Calculated properties

AM05 run on trigonal ordered Cd0.5Hg0.5S0.5Te0.5 (#156), -1.2% uniaxial deformation along [0001] finished: E_strain = 0.798 meV per atom, uniaxial stress (+ tensile, − compressive) = -0.715 GPa
PET-MAD-S 1.6 (machine-learned potential) run on HgZn2S3 (P3m1), +0.5% biaxial strain in the (0001) plane finished: E_strain = 0.404 meV per atom, half-trace of the in-plane stress tensor (compression negative) = 0.584 GPa